DFT results

bromellite (BeO), (11-20) facet, BeO-terminated, with BeO beneath / DFT (r2SCAN) / outer atoms move out from slab middle (Be): -0.21 Å / outer atoms move out from slab middle (O): -0.03 Å
rhombohedral Sc3GaO6(21-34) [R-3, No. 148], Sc2O3-terminated, with Sc2Ga2O6 beneath / DFT (r2SCAN) / outer atoms move out from slab middle (O): -0.06 Å
tetragonal UPb(1 0 1) [I41/amd, No. 141], Pb-terminated, with U beneath / DFT (r2SCAN) / outer atoms move out from slab middle (Pb): -0.23 Å
Sr2Ir(OH)8 [P21/c], (100) surface, ending in H (out of OH) over O, H, O (out of OH) and Sr / DFT (r2SCAN) / outer atoms move out from slab middle (H): 0.25 Å